{"compound": "K4NaLiB2P4", "space_group": "#8", "method": "PBEsol", "mean distance from Na to its 4 nearest neighbours [Å]": 2.829, "mean distance from Li to its 4 nearest neighbours [Å]": 2.704}
{"compound": "Na2Li4W3O12", "space_group": "#2", "method": "r2SCAN", "mean distance from Na to its 4 nearest neighbours [Å]": 2.235}
{"compound": "Na5SbO5", "space_group": "#12", "method": "HSE06", "mean distance from Na to its 4 nearest neighbours [Å]": 2.314}